Relaxed structures from a DFT study of interstitial O near the interface of amorphous HfO2 on amorphous In2O3

They can include metastable forms and reference structures, such as a clean host or a free molecule. Learned potentials proposed many of the starting structures, and made any amorphous part.

A periodic cell (Hf80In104O317, charge -1, net moment 1 μB), relaxed in HSE06:
501
Lattice="11 11 0 -11 11 0 0 0 26.2338" pbc="T T T"
O -0.113 9.496 0.028
O -0.127 20.514 0.037
Hf 5.391 5.601 0.172
Hf -3.293 8.126 0.211
Hf 7.712 8.162 0.231
O 5.816 9.51 0.244
Hf -5.487 5.537 0.342
O -1.497 7.163 0.276
O -5.206 9.462 0.263
O 0.039 15.556 0.348
O -1.48 18.193 0.279
O -0.037 4.543 0.397
O 3.732 6.562 0.545
O 1.09 11.854 0.543
In -1.145 11.245 0.596
In 9.864 11.267 0.63
O -9.939 11.866 0.576
In 1.771 16.725 0.629
O 3.83 17.5 0.56
In 1.709 5.716 0.687
O -3.238 11.794 0.688
O 7.762 11.84 0.737
O 2.687 3.711 0.966
O 2.735 14.687 0.988
O -8.228 9.735 1.113
O 2.765 9.712 1.113
In 0.768 2.915 1.413
In -6.731 8.343 1.427
In -5.264 11.357 1.36
In 5.752 11.363 1.391
In 0.785 13.912 1.374
In 4.293 8.355 1.458
O -4.536 7.182 1.644
O 6.359 7.28 1.611
O -7.209 12.339 1.62
O 3.801 12.29 1.603
O -2.38 9.296 1.682
O 8.597 9.282 1.749
O -1.061 12.978 1.837
O -1.093 1.988 1.911
In -0.355 8.381 1.938
O -5.452 15.653 1.893
In -0.333 19.354 1.939
In -3.016 13.891 1.963
In 7.951 13.863 2.037
O 1.383 7.279 2.122
O 5.572 15.627 2.103
O 1.454 18.284 2.091
In -8.874 11.193 2.464
In 2.114 11.171 2.452
O -4.834 13.032 2.536
O -2.539 15.868 2.521
O 6.13 13.032 2.634
In -6.681 14.12 2.703
In 4.203 14.083 2.692
O 0.967 4.785 2.887
O 1.022 15.79 2.878
O -2.713 4.724 2.982
O 0.171 10.245 3.077
O 0.194 21.216 3.069
O -5.388 10.225 3.199
O 5.606 10.203 3.217
In -4.28 16.839 3.195
O 1.343 1.982 3.299
In -3.603 9.146 3.308
O 1.372 12.987 3.255
In -4.433 5.894 3.44
O -6.84 7.614 3.397
O 4.072 7.657 3.425
In 7.382 9.122 3.394
In -0.866 5.381 3.645
In -0.851 16.34 3.582
In 2.281 6.532 3.815
O -1.012 7.485 3.776
In 2.327 17.496 3.788
O -0.961 18.461 3.785
In -0.711 1.48 3.937
In -0.701 12.475 3.881
O -2.703 13.095 3.987
O 3.462 4.511 4.128
O 8.255 13.024 4.125
O 3.498 15.524 4.155
O 7.151 7.415 4.449
O -3.873 7.549 4.486
O -8.36 10.625 4.527
O 2.598 10.625 4.536
In -4.548 11.986 4.494
O -4.543 15.247 4.527
In 1.569 3.641 4.64
In 6.331 11.963 4.573
O 4.359 13.021 4.645
In 1.587 14.628 4.627
O -6.469 13.02 4.699
O -0.564 3.46 4.818
O -3.074 10.404 4.835
O -0.544 14.45 4.779
In -6.837 9.083 4.894
In 4.109 9.101 4.919
O 7.817 10.403 4.968
In 0.744 20.617 5.028
In 0.681 9.686 5.071
O 2.118 8.128 5.337
O 2.183 19.094 5.294
O -4.592 4.98 5.409
O 1.25 5.625 5.538
In -2.717 3.591 5.551
In -2.716 14.493 5.626
O -1.806 16.46 5.572
O 1.318 16.612 5.552
O -0.323 0.501 5.704
O -1.817 5.534 5.655
In -2.088 7.6 5.667
O -0.344 11.574 5.7
In -2.092 18.481 5.677
In 4.772 14.732 5.803
In -6.228 14.871 5.755
In -7.73 11.921 6.133
In 3.174 11.924 6.147
O -5.978 10.614 6.205
O 5.025 10.71 6.164
O 6.692 13.369 6.24
O 1.882 2.58 6.423
O -3.64 12.696 6.378
O 1.822 13.594 6.421
O -0.698 19.922 6.448
O -0.765 9.037 6.482
In -2.186 10.838 6.64
O -6.444 7.888 6.662
O 4.563 7.977 6.691
In 8.962 10.571 6.659
O -4.366 15.542 6.677
In -0.229 15.971 6.905
In -0.28 4.978 6.971
In 2.523 6.815 6.995
In 2.616 17.764 6.985
In -5.012 6.329 7.145
O 4.038 5.314 7.151
O -3.493 7.823 7.178
O 7.537 7.855 7.209
O 4.155 16.205 7.216
In 5.899 6.395 7.422
O -6.67 13.445 7.405
In 0.344 1.622 7.516
O -1.358 3.15 7.462
In 0.314 12.647 7.545
O 4.195 13.382 7.467
O -1.28 14.213 7.534
O -9.117 10.972 7.636
O 1.843 10.969 7.637
In -5.364 9.339 7.912
In 5.669 9.408 7.88
In -4.954 12.394 7.927
In 5.984 12.423 7.918
O 1.498 5.046 8.13
O 7.377 10.793 8.072
O 1.536 16.056 8.134
O -3.658 10.653 8.207
O -0.974 17.43 8.222
O -1.002 6.446 8.286
O 10.105 11.148 8.384
O -0.951 11.196 8.386
In 2.979 3.681 8.468
O 1.569 7.758 8.548
In 0.297 9.381 8.54
In 2.957 14.666 8.543
O 1.634 18.748 8.518
O -3.744 5.146 8.622
In 0.402 20.384 8.569
O -3.659 16.251 8.934
O -6.324 11.022 9.038
O 4.677 11.01 9.027
In -2.781 7.219 9.076
O -5.092 7.676 9.139
O 5.88 7.74 9.132
In -2.708 18.223 9.101
O 1.52 2.236 9.343
In -2.286 3.554 9.371
O 1.494 13.228 9.379
In -2.236 14.652 9.427
In -8.341 11.426 9.637
In 2.635 11.402 9.63
In 0.624 17.163 9.621
In 0.612 6.13 9.662
O -1.45 8.889 9.695
O -4.415 13.37 9.689
O 6.598 13.39 9.651
O -1.398 19.885 9.681
In -2.4 10.832 10.006
In 8.609 10.831 9.994
O 4.037 4.326 10.095
O -0.571 4.428 10.079
O 4.044 15.251 10.16
O -0.551 15.521 10.209
In 6.032 15.484 10.2
In -4.969 15.395 10.331
O -9.607 10.005 10.437
O 1.342 10.011 10.425
O -1.677 1.839 10.62
O -1.665 12.883 10.639
O 6.671 10.039 10.83
O -4.375 10.004 10.934
In -5.442 11.816 10.921
In 5.562 11.833 10.905
In 0.384 2.927 11.095
In 0.376 13.917 11.128
O -3.072 7.321 11.173
In -5.34 8.013 11.191
In 5.667 8.032 11.186
O -3.074 18.384 11.194
O -3.179 4.267 11.332
O -7.431 7.431 11.274
O 3.566 7.469 11.253
O 0.464 7.168 11.429
O -7.407 12.202 11.373
O 3.592 12.172 11.363
O -3.177 15.256 11.44
O 0.49 18.157 11.416
O 1.687 4.728 11.586
O -5.261 5.91 11.736
O 1.729 15.655 11.662
O 5.729 5.94 11.752
In -1.309 8.288 11.795
In 1.985 8.63 11.835
In -1.277 19.295 11.8
In 3.646 5.459 11.939
In 2.008 19.612 11.855
O 9.052 10.302 12.047
In 3.668 16.42 11.972
O -1.961 10.306 12.054
In 8.292 13.592 12.439
O -4.248 12.183 12.527
O 6.761 12.183 12.506
In -2.697 13.568 12.478
O 0.956 1.605 12.716
In -3.331 5.894 12.726
O 0.955 12.582 12.745
In -3.325 16.931 12.728
O -0.754 3.691 12.896
In 0.215 5.526 12.915
O -0.742 14.673 12.94
In 0.221 16.509 12.898
In -7.966 13.288 13.092
In 3.023 13.277 13.079
O -6.522 14.729 13.077
O 4.477 14.7 13.121
O -5.168 8.652 13.223
O 5.82 8.717 13.19
In -3.811 10.242 13.217
In 7.218 10.26 13.217
O 0.193 9.056 13.281
In -0.494 11.003 13.317
In 10.521 11.016 13.292
O 0.211 20.065 13.267
O -1.492 6.802 13.377
O -1.475 17.808 13.372
O -7.884 9.098 13.542
O 3.097 9.09 13.534
O -1.72 12.545 14.043
O 9.284 12.56 14.009
O 1.645 3.883 14.234
O 3.975 6.102 14.15
O -3.804 14.44 14.223
O 7.21 14.451 14.186
O 3.988 17.083 14.173
O 1.65 14.864 14.285
Hf 0.127 2.658 14.598
O -4.245 5.985 14.575
O -7.344 12.023 14.615
O 3.65 12.015 14.609
Hf 0.132 13.647 14.628
O -4.253 16.996 14.563
O 0.782 6.41 14.721
Hf -6.496 8.095 14.724
Hf 4.503 8.109 14.707
O -2.268 9.264 14.679
O 8.735 9.268 14.665
O 0.787 17.411 14.707
In -8.745 10.437 14.831
In 2.25 10.431 14.831
Hf -5.578 15.32 14.787
Hf 5.421 15.313 14.804
O 0.521 0.552 15.114
Hf -0.555 8.022 15.113
O 6.909 11.341 15.148
O 0.515 11.536 15.141
Hf -0.557 19.015 15.104
O -4.096 11.332 15.16
Hf 2.444 5.503 15.506
Hf 2.435 16.489 15.515
Hf -3.055 13.187 15.646
Hf 7.95 13.193 15.618
O -1.31 3.619 15.664
O 1.206 8.819 15.717
O -1.312 14.61 15.689
O 1.194 19.829 15.704
O 6.159 8.392 15.827
O 3.623 3.866 15.919
O -4.858 8.381 15.86
O 3.63 14.868 15.955
O -7.146 9.753 16.079
O 3.863 9.751 16.069
Hf -6.061 11.617 16.2
Hf 4.934 11.623 16.191
O -1.757 6.519 16.264
O 3.339 7.187 16.32
O -5.09 13.577 16.295
O 5.916 13.586 16.271
O -1.766 17.517 16.257
O 3.318 18.184 16.327
Hf -3.842 6.821 16.44
Hf -3.844 17.824 16.432
Hf -2.904 10.054 16.482
Hf 8.089 10.054 16.472
O 0.905 2.446 16.599
O -1.846 11.803 16.605
O 9.155 11.807 16.585
O 0.907 13.432 16.629
O -5.276 5.344 16.703
O -5.277 16.344 16.683
O -0.95 9.333 16.894
O -0.968 20.319 16.886
Hf -1.601 4.733 17.289
Hf -1.605 15.734 17.301
Hf 0.101 0.773 17.393
O 1.764 5.054 17.359
Hf 2.277 8.518 17.388
Hf 0.107 11.752 17.402
O 1.748 16.049 17.367
Hf 2.257 19.522 17.378
O -2.955 3.224 17.474
O -4.741 10.698 17.479
O 6.255 10.695 17.465
O -2.956 14.225 17.497
Hf 2.584 3.123 17.632
O -7.331 12.156 17.632
O 3.671 12.156 17.626
Hf 2.591 14.119 17.646
O -3.166 8.354 17.756
O 7.814 8.359 17.756
O -9.488 10.412 17.871
O 1.535 10.402 17.882
Hf -4.755 14.981 17.993
Hf 6.25 14.976 18.002
O 0.674 7.477 18.14
O 0.66 18.478 18.139
O -3.343 5.604 18.248
O -3.355 16.613 18.243
O -6.592 14.434 18.547
O 4.419 14.416 18.571
O -0.374 4.443 18.775
Hf -1.077 8.598 18.811
O -2.503 10.347 18.816
O 8.488 10.358 18.814
O -0.38 15.443 18.79
Hf -1.092 19.601 18.806
O 1.509 1.668 18.941
O -0.903 1.537 19.035
O -0.893 12.53 19.036
O 1.522 12.658 18.964
Hf -4.419 9.647 19.113
Hf 6.576 9.658 19.113
O -7.834 9.034 19.188
O 3.188 9.027 19.208
Hf 1.222 5.816 19.363
O -5.16 7.818 19.381
O 5.843 7.829 19.423
Hf -8.072 11.139 19.369
Hf 2.936 11.137 19.379
Hf 1.216 16.816 19.367
O 2.143 3.881 19.618
O 3.152 6.276 19.577
O 2.146 14.886 19.628
O 3.144 17.28 19.58
O -1.943 7.178 19.91
O -6.029 10.675 19.922
O 4.982 10.716 19.904
O -1.95 18.175 19.9
Hf 0.253 2.914 20.121
Hf 0.26 13.91 20.123
O -4.862 15.452 20.078
O 6.144 15.452 20.088
Hf -3.851 6.384 20.225
O -0.48 9.866 20.245
Hf -3.856 17.382 20.232
O -0.501 20.872 20.244
Hf -2.039 11.565 20.418
Hf 8.958 11.571 20.425
Hf -6.974 7.675 20.514
Hf 4.03 7.655 20.543
Hf -6.897 14.629 20.51
Hf 4.105 14.64 20.534
O -3.782 12.759 20.587
O 7.223 12.775 20.604
O 0.514 7.394 20.657
O 0.499 18.398 20.657
O -7.321 12.668 20.775
O 3.674 12.676 20.798
O -3.797 10.205 21.046
O 7.201 10.218 21.051
O 0.299 4.887 21.165
O -9.071 10.727 21.208
O 1.949 10.71 21.222
O 0.303 15.89 21.179
O -1.392 2.447 21.332
O -2.564 5.11 21.294
O -1.389 13.444 21.317
O -2.56 16.11 21.29
O -5.522 6.65 21.517
Hf -5.353 11.733 21.535
Hf 5.644 11.748 21.535
O 5.477 6.631 21.563
Hf 0.859 9.062 21.749
Hf 0.844 20.078 21.735
Hf -1.089 6.506 21.844
Hf -3.543 14.456 21.814
Hf 7.444 14.471 21.834
Hf -1.093 17.512 21.841
O 3.219 4.695 21.947
O 1.107 2.445 21.978
O -3.195 7.559 22.008
O 1.109 13.445 21.988
O 3.207 15.691 21.976
O -3.187 18.563 21.999
O 2.793 8.02 22.087
O -5.612 13.822 22.125
O 5.385 13.823 22.142
O 2.775 19.048 22.05
O -1.656 11.078 22.356
O 9.339 11.091 22.37
O -0.981 8.489 22.645
O -0.99 19.498 22.647
O -6.739 10.912 22.732
O 4.279 10.906 22.728
Hf -8.508 12.05 22.811
Hf 2.507 12.051 22.811
Hf -2.948 9.527 22.878
Hf 8.047 9.536 22.883
Hf 1.337 4.429 22.994
Hf 1.323 15.426 23.012
O -4.55 4.766 23.189
O 0.651 6.426 23.196
O -4.513 15.748 23.187
O 0.64 17.435 23.208
Hf -0.748 1.758 23.27
Hf -0.747 12.748 23.256
Hf -4.523 6.786 23.388
Hf 6.546 6.763 23.41
O -4.219 11.274 23.484
O 6.798 11.283 23.515
O -2.778 13.682 23.451
O 8.224 13.742 23.501
O -4.839 8.812 23.643
O 6.17 8.796 23.644
Hf -6.547 15.366 23.58
Hf 4.428 15.396 23.63
O -10.162 11.576 23.819
O 0.853 11.558 23.807
O -7.984 13.799 23.792
O 3.009 13.809 23.823
O 1.138 20.017 23.833
O -1.775 6.241 23.911
O 1.15 8.989 23.852
O -1.798 17.258 23.912
O -0.225 3.625 23.979
O -0.252 14.624 23.971
O 4.561 17.432 23.997
Hf 2.605 18.3 24.02
O 4.645 6.375 24.139
Hf 2.623 7.28 24.065
O 2.542 5.207 24.427
Hf -5.976 10.287 24.539
Hf 5.044 10.285 24.546
O 2.509 16.22 24.474
Hf -0.536 7.839 24.701
Hf -0.537 18.858 24.703
O -2.423 8.982 24.793
O 8.576 9.004 24.804
O -7.504 8.924 24.913
O 3.513 8.921 24.916
O -7.848 11.445 24.88
O 3.176 11.436 24.865
O -1.601 12.058 24.971
O 9.393 12.099 25.01
Hf -3.529 12.707 25.073
Hf 7.467 12.738 25.102
In -1.583 4.685 25.293
In -1.573 15.71 25.316
O -4.127 6.536 25.427
Hf -9.227 10.118 25.549
Hf 1.784 10.123 25.543
O -6.038 14.873 25.472
O 4.98 14.909 25.525
O -4.069 17.541 25.452
O 1.239 7.281 25.605
O -5.496 12.11 25.565
O 5.515 12.137 25.581
O 1.261 18.34 25.606
In 3.575 13.244 25.884
In -7.448 13.264 25.887
O -3.061 14.476 26.088
O -3.106 3.531 26.173

A periodic cell (Hf80In104O317, charge -2), relaxed in HSE06:
501
Lattice="11 11 0 -11 11 0 0 0 26.2338" pbc="T T T"
Hf 5.377 5.614 0.116
O -0.117 20.519 0.051
Hf -3.31 8.173 0.2
Hf 7.698 8.162 0.23
O -5.139 9.493 0.17
O 5.798 9.511 0.242
Hf -5.584 5.621 0.265
O -1.495 7.211 0.276
O -1.49 18.204 0.289
O -0.126 4.58 0.386
O 0.019 15.562 0.37
O 3.716 6.554 0.534
O 1.045 11.869 0.547
In 1.676 5.705 0.625
In -1.17 11.248 0.646
In 9.878 11.281 0.625
O -9.928 11.869 0.578
O 3.765 17.606 0.602
O -3.251 11.809 0.687
O 7.756 11.811 0.724
In 1.729 16.764 0.741
O 2.582 3.747 0.856
O 2.713 14.696 0.983
O 2.737 9.726 1.097
O -8.158 9.787 1.129
In -5.29 11.356 1.332
In 0.762 13.896 1.346
In 0.724 2.95 1.404
In 4.25 8.352 1.434
In 5.731 11.371 1.38
O -4.608 7.261 1.622
O 6.31 7.262 1.573
In -6.64 8.411 1.561
O 3.771 12.293 1.592
O -2.388 9.335 1.672
O -7.182 12.45 1.653
O 8.571 9.258 1.769
O -5.383 15.567 1.764
O -1.118 2.009 1.889
In -0.351 8.364 1.902
O -1.103 12.994 1.91
In -3.044 13.948 1.984
In 7.921 13.874 1.999
O 5.522 15.694 2.024
In -0.37 19.389 1.972
O 1.377 7.235 2.089
O 1.445 18.398 2.132
In -8.857 11.24 2.463
In 2.081 11.182 2.452
O -2.534 15.925 2.503
O -4.765 12.905 2.613
O 6.094 13.07 2.592
In 4.206 14.111 2.65
In -6.531 14.155 2.808
O 0.871 4.749 2.866
O 1.051 15.878 2.857
O -5.57 9.967 2.978
O 0.199 10.178 3.014
O -2.847 4.682 3.128
O 0.152 21.265 3.073
O 5.599 10.24 3.213
In -4.324 16.848 3.151
O 1.29 1.984 3.289
In -3.635 9.207 3.282
O 1.337 13.02 3.251
In -4.666 6.007 3.438
O 4.047 7.677 3.411
In 7.355 9.143 3.413
O -6.779 7.465 3.5
In -0.93 5.404 3.611
In -0.86 16.357 3.594
O -1.032 7.491 3.747
In 2.26 6.517 3.789
In 2.296 17.545 3.807
O -0.938 18.468 3.837
In -0.745 1.465 3.927
In -0.737 12.698 3.988
O 3.388 4.533 4.095
O 8.21 12.958 4.055
O -2.703 13.363 4.103
O 3.543 15.531 4.134
O 7.152 7.412 4.421
O -3.87 7.604 4.45
O -4.779 15.254 4.355
O 2.566 10.638 4.541
O -8.368 10.652 4.515
In 1.51 3.636 4.611
In 6.291 11.958 4.562
In -4.539 12.12 4.59
O 4.337 13.025 4.632
In 1.68 14.657 4.605
O -6.481 13.055 4.744
O -0.65 3.455 4.833
O -3.153 10.545 4.763
In -6.853 9.08 4.896
In 4.065 9.097 4.929
O -0.395 14.612 4.861
In 0.631 9.701 5.019
O 7.783 10.396 5.001
In 0.721 20.648 5.025
In -2.86 3.69 5.284
O 2.072 8.132 5.305
O 2.175 19.151 5.295
O -4.677 5.057 5.386
O 1.182 5.628 5.501
O -1.868 5.546 5.631
O -1.917 16.464 5.579
O 1.372 16.653 5.554
O -0.339 0.515 5.714
In -2.115 7.598 5.653
O -0.378 11.616 5.686
In -3.103 14.731 5.682
In -2.119 18.502 5.692
In 4.759 14.729 5.811
In -6.301 14.951 5.787
In -7.754 11.938 6.144
In 3.165 11.93 6.15
O -5.983 10.622 6.155
O 5.005 10.717 6.152
O 6.675 13.426 6.195
O 1.838 2.584 6.383
O -0.836 9.089 6.422
O -3.658 12.763 6.443
O 1.837 13.603 6.417
O -0.715 19.938 6.457
In -2.218 10.89 6.623
O -6.469 7.909 6.687
O 4.544 7.985 6.693
In 8.958 10.596 6.667
In -0.236 15.911 6.806
In -0.337 4.915 6.906
O -4.613 15.442 6.95
In 2.43 6.824 6.957
In 2.613 17.778 6.978
O 3.901 5.358 7.164
In -5.044 6.35 7.177
O -3.527 7.856 7.155
O 7.498 7.863 7.215
O 4.138 16.21 7.222
O -6.762 13.427 7.446
In 0.331 1.654 7.54
In 5.84 6.365 7.482
O 4.2 13.387 7.48
O -1.272 3.132 7.589
O 1.825 10.991 7.648
In 0.313 12.681 7.566
O -9.134 10.996 7.655
O -1.196 14.234 7.66
In -5.373 9.385 7.903
In 5.67 9.409 7.861
In 6.007 12.454 7.907
In -4.984 12.494 7.989
O 1.408 5.04 8.128
O 7.373 10.813 8.07
O 1.51 16.062 8.119
O -1.09 6.402 8.225
O -3.672 10.701 8.197
O -1.012 17.375 8.16
O -0.968 11.215 8.38
O 10.096 11.155 8.407
In 2.951 3.741 8.496
O 1.493 7.79 8.496
In 0.3 9.458 8.531
In 2.947 14.689 8.542
O 1.628 18.788 8.488
O -3.759 5.17 8.635
In 0.426 20.443 8.56
O -6.331 11.031 9.044
O 4.689 11.019 9.021
In -2.813 7.252 9.058
O -5.092 7.712 9.132
O 5.864 7.745 9.14
O -3.527 16.311 9.075
In -2.709 18.268 9.098
O 1.519 2.264 9.368
In -2.231 3.624 9.412
O 1.502 13.236 9.393
In -2.09 14.804 9.505
In 0.575 17.245 9.524
In 0.506 6.201 9.58
In 2.662 11.42 9.636
O -1.438 8.89 9.673
In -8.334 11.462 9.651
O 6.595 13.391 9.66
O -1.353 19.866 9.683
O -4.477 13.352 9.79
In 8.62 10.849 10.008
In -2.409 10.852 9.997
O 4.08 4.402 10.066
O 4.044 15.306 10.139
In 6.038 15.467 10.203
O -0.575 4.533 10.255
In -4.918 15.394 10.333
O -9.583 10.013 10.444
O 1.369 10.015 10.413
O -0.432 15.632 10.419
O -1.645 1.867 10.64
O -1.628 12.938 10.644
O 6.687 10.055 10.828
O -4.372 10.012 10.931
In 5.566 11.85 10.912
In -5.462 11.813 10.97
In 0.4 2.929 11.122
O -3.058 7.335 11.164
In -5.33 8.02 11.187
In 5.682 8.037 11.195
In 0.399 13.846 11.165
O -3.061 18.437 11.215
O -3.18 4.264 11.346
O -7.415 7.421 11.276
O 3.583 7.47 11.263
O 0.499 7.145 11.406
O -7.423 12.215 11.407
O 3.598 12.213 11.366
O 0.57 18.114 11.405
O -3.138 15.257 11.493
O 1.768 4.602 11.717
O -5.238 5.921 11.726
O 5.759 5.945 11.759
In -1.285 8.289 11.772
In 1.998 8.63 11.827
In -1.226 19.281 11.792
In 3.68 5.457 11.936
O 1.875 15.381 11.881
In 2.037 19.615 11.857
O -1.942 10.312 12.027
O 9.076 10.29 12.044
In 3.705 16.42 11.983
O 6.791 12.182 12.501
In -2.684 13.555 12.502
In 8.316 13.596 12.458
O -4.226 12.164 12.552
O 0.951 1.589 12.741
In -3.322 5.906 12.722
In -3.299 16.957 12.723
O 0.945 12.52 12.799
In 0.244 16.454 12.824
O -0.746 3.678 12.946
In 0.221 5.51 12.875
O -0.718 14.63 12.988
In -7.984 13.334 13.119
In 2.986 13.379 13.061
O -6.484 14.722 13.085
O 4.546 14.699 13.128
O -5.15 8.645 13.219
O 5.828 8.726 13.198
In -3.789 10.23 13.217
In 7.237 10.258 13.208
O 0.204 9.033 13.262
In 10.541 11.007 13.291
O 0.239 20.053 13.255
O -1.478 6.803 13.361
In -0.53 10.96 13.386
O -1.428 17.794 13.352
O -7.859 9.093 13.55
O 3.103 9.101 13.526
O 9.287 12.533 14.025
O -1.736 12.518 14.075
O 3.998 6.099 14.157
O 7.239 14.454 14.204
O 3.997 17.083 14.174
O 1.664 3.831 14.304
O -3.796 14.414 14.252
O 1.662 14.81 14.406
Hf 0.129 2.631 14.627
O -4.239 5.987 14.575
O -2.227 9.301 14.65
O -7.347 12.027 14.627
O 3.648 12.058 14.596
O -4.207 16.983 14.566
O 0.82 17.387 14.645
O 0.798 6.391 14.695
Hf -6.472 8.091 14.729
Hf 4.501 8.111 14.706
O 8.759 9.232 14.683
Hf 0.132 13.617 14.662
In -8.731 10.425 14.842
In 2.262 10.465 14.802
Hf -5.554 15.317 14.789
Hf 5.444 15.306 14.812
Hf -0.534 8 15.098
O 6.919 11.326 15.142
O -10.477 11.516 15.131
Hf -0.526 18.975 15.084
O -4.098 11.315 15.175
O 0.507 11.514 15.194
Hf 2.456 5.486 15.501
Hf 2.446 16.483 15.514
Hf 7.955 13.181 15.627
O -1.307 3.596 15.687
O 1.212 8.827 15.695
Hf -3.052 13.169 15.675
O -1.317 14.585 15.715
O 1.214 19.79 15.707
O -4.806 8.392 15.842
O 6.147 8.369 15.837
O 3.652 3.863 15.93
O 3.662 14.881 15.981
O -7.124 9.74 16.081
O 3.859 9.759 16.053
Hf -6.052 11.615 16.2
Hf 4.93 11.627 16.172
O -1.757 6.501 16.255
O 3.335 7.184 16.316
O -5.08 13.562 16.322
O 5.924 13.577 16.273
O -1.725 17.513 16.259
O 3.354 18.175 16.338
Hf -3.829 6.808 16.446
Hf -3.823 17.821 16.423
Hf -2.91 10.028 16.481
Hf 8.109 10.051 16.471
O 0.901 2.405 16.625
O -1.849 11.773 16.63
O 9.155 11.806 16.595
O -5.259 5.345 16.715
O 0.894 13.423 16.677
O -5.257 16.347 16.683
O -0.964 9.275 16.883
O -0.924 20.379 16.917
Hf -1.602 4.718 17.297
O 1.765 5.034 17.348
Hf -1.594 15.725 17.312
Hf 0.099 0.719 17.399
Hf 2.273 8.519 17.37
Hf 0.106 11.742 17.425
O 1.753 16.053 17.37
Hf 2.281 19.502 17.389
O -2.956 3.212 17.491
O -4.738 10.683 17.488
O 6.257 10.688 17.454
O -2.949 14.217 17.526
Hf 2.59 3.097 17.623
O -7.322 12.149 17.638
O 3.663 12.145 17.614
Hf 2.597 14.118 17.643
O 7.846 8.358 17.742
O -3.177 8.336 17.774
O -9.445 10.393 17.863
O 1.522 10.387 17.902
Hf -4.749 14.981 17.994
Hf 6.253 14.968 18.009
O 0.684 7.462 18.124
O -3.339 16.616 18.24
O 0.673 18.475 18.151
O -3.335 5.593 18.26
O -6.586 14.431 18.542
O 4.428 14.39 18.578
O -0.369 4.432 18.773
Hf -1.071 8.583 18.812
O -2.493 10.33 18.821
O 8.484 10.354 18.823
O -0.372 15.442 18.802
Hf -1.075 19.603 18.81
O -0.9 1.518 19.036
O 1.514 1.637 18.957
O -0.895 12.537 19.049
O 1.528 12.644 18.99
Hf -4.414 9.639 19.12
Hf 6.577 9.658 19.103
O -7.822 9.012 19.212
O 3.2 9.017 19.192
Hf 1.231 5.802 19.347
O -5.162 7.813 19.419
O 5.856 7.822 19.41
Hf -8.062 11.124 19.375
Hf 2.939 11.13 19.377
Hf 1.225 16.812 19.374
O 2.144 3.863 19.602
O 3.162 6.259 19.565
O 2.153 14.88 19.625
O 3.155 17.268 19.596
O -1.936 7.159 19.902
O -6.021 10.678 19.921
O 4.986 10.713 19.901
O -1.934 18.17 19.902
Hf 0.258 2.896 20.109
Hf 0.267 13.906 20.132
O 6.143 15.449 20.092
O -4.853 15.456 20.074
Hf -3.853 6.377 20.233
O -0.475 9.865 20.24
Hf -3.84 17.381 20.224
O -0.488 20.868 20.251
Hf -2.039 11.567 20.42
Hf 8.957 11.566 20.425
Hf 4.035 7.644 20.524
Hf -6.896 14.625 20.497
Hf 4.11 14.63 20.535
O 0.516 7.391 20.639
Hf -6.97 7.655 20.551
O -3.776 12.764 20.587
O 7.222 12.769 20.599
O 0.517 18.397 20.672
O -7.318 12.666 20.774
O 3.679 12.667 20.805
O -3.792 10.216 21.041
O 7.197 10.213 21.053
O 0.309 4.884 21.153
O -9.057 10.709 21.219
O 1.956 10.703 21.221
O 0.314 15.89 21.184
O -1.396 2.446 21.326
O -2.561 5.103 21.296
O -1.387 13.448 21.328
O -2.551 16.113 21.293
Hf -5.353 11.739 21.532
Hf 5.646 11.741 21.534
O -5.523 6.624 21.559
O 5.485 6.636 21.555
Hf 0.857 9.059 21.733
Hf -1.088 6.504 21.83
Hf -3.532 14.457 21.814
Hf 7.455 14.46 21.832
Hf -1.081 17.513 21.849
Hf 0.86 20.068 21.761
O 3.214 4.702 21.919
O 1.1 2.432 21.968
O -3.192 7.562 21.984
O 1.114 13.444 21.994
O 3.219 15.691 21.972
O -3.176 18.569 21.994
O 2.794 8.007 22.069
O -5.61 13.829 22.116
O 5.395 13.819 22.142
O 2.787 19.026 22.094
O -1.652 11.082 22.357
O 9.337 11.09 22.37
O -0.985 8.489 22.63
O -6.736 10.921 22.727
O 4.279 10.901 22.729
O -0.981 19.5 22.658
Hf 2.509 12.048 22.809
Hf -8.501 12.053 22.812
Hf -2.954 9.531 22.864
Hf 8.051 9.535 22.884
Hf 1.336 4.424 22.976
Hf 1.333 15.431 23.016
O -4.528 4.755 23.198
O 0.618 6.421 23.195
O -4.508 15.752 23.176
O 0.641 17.431 23.22
Hf -0.74 1.752 23.262
Hf -0.747 12.749 23.272
Hf -4.466 6.772 23.407
Hf 6.555 6.765 23.398
O -4.214 11.274 23.482
O 6.799 11.281 23.511
O -2.773 13.689 23.459
O 8.234 13.738 23.502
Hf -6.548 15.371 23.549
O -4.845 8.801 23.606
O 6.171 8.796 23.644
Hf 4.444 15.393 23.621
O 1.149 8.992 23.829
O -10.157 11.567 23.812
O 0.855 11.559 23.814
O -8 13.817 23.764
O 3.021 13.805 23.814
O -1.829 6.252 23.891
O -1.798 17.26 23.913
O 1.143 20.004 23.866
O -0.225 3.623 23.964
Hf 2.619 7.292 24.047
O -0.24 14.625 23.982
O -6.375 6.408 24.12
O 4.653 6.378 24.136
Hf 2.618 18.292 24.074
O 2.538 5.227 24.394
O 2.538 16.218 24.449
Hf -5.964 10.285 24.535
Hf 5.038 10.282 24.547
Hf -0.549 7.849 24.691
Hf -0.536 18.862 24.72
O -2.434 8.985 24.771
O 8.572 9.008 24.81
O -7.501 8.944 24.911
O 3.506 8.923 24.908
O 3.17 11.44 24.866
O -7.844 11.467 24.883
O -1.594 12.068 24.994
O 9.404 12.091 25.002
Hf -3.529 12.711 25.081
Hf 7.47 12.714 25.095
In -1.624 4.668 25.24
In -1.575 15.714 25.316
O -6.053 14.874 25.428
O -4.057 17.542 25.433
O -4.09 6.538 25.452
Hf 1.761 10.133 25.526
O 4.961 14.916 25.524
O 1.233 7.302 25.584
Hf -9.204 10.13 25.571
O -5.503 12.13 25.56
O 5.509 12.138 25.572
O 1.244 18.304 25.625
In -7.465 13.298 25.893
In 3.571 13.256 25.876
O -3.056 14.477 26.096
O -3.112 3.5 26.154
O -0.129 9.516 26.227
